Simulation summary

At the r2SCAN meta-GGA level, Al3InGa2As6 (space group P1) shows a formation energy referenced to the Imm2 phases of In2GaAs3 and Al2GaAs3 of 4.144 meV atom⁻¹.

At the revPBE+D3(BJ) level, AlInGaAs3 (space group Cc) (remark: doubtful: it includes the strain energy of another functional's geometry) shows a formation energy referenced to the Imm2 phases of In2GaAs3 and Al2GaAs3 of 0.848 meV atom⁻¹.